{"formula": "CsMgIrCl6", "sg": "P312", "xc": "r2SCAN", "remark": "doubtful", "conduction-band effective mass [m_0]": 5.09}